Simulation summary

compound & symmetry & case & theory & result \\
\hline
LaY$_{3}$Ni$_{14}$ & R3m & - & r2SCAN meta-GGA & D(E) averaged from about 0.4 eV below to about 0.4 eV above E$_{F}$ 0.835 states/eV per atom; spin polarization ratio near the Fermi energy -35.04 %; maximum local spin moment 0.480 μ_B; energy relative to the composition-weighted average of Y$_{2}$Ni$_{7}$ and La$_{2}$Ni$_{7}$ in their R$\bar{3}$m forms 8.474 meV per atom \\
ScTiNi$_{4}$Al$_{2}$ & P4/mmm & substitutional tungsten on the titanium site, 1 out of 4 & r2SCAN+SOC & D(E) averaged from about 0.4 eV below to about 0.4 eV above E$_{F}$ 0.639 states/eV per atom \\